Crystal, Symmetry, Theory, D(E) averaged from about 0.4 eV below to about 0.4 eV above EF [states/eV per atom]
trigonal CGeSi2, P3m1, GGA-PBEsol, 0.206